Calculated properties

Formula & Symmetry & Method & Result \\
\hline
In2PSb & R3m, rhombohedral & WC & electronic DOS in a window of about ±0.2 eV centered on the Fermi energy 0.056 states/eV per atom \\
Ni2ZnGe & Fm-3m & HSEsol & electronic DOS in a window of about ±0.2 eV centered on the Fermi energy 0.320 states/eV per atom; average vF 9.536 10⁵ m/s \\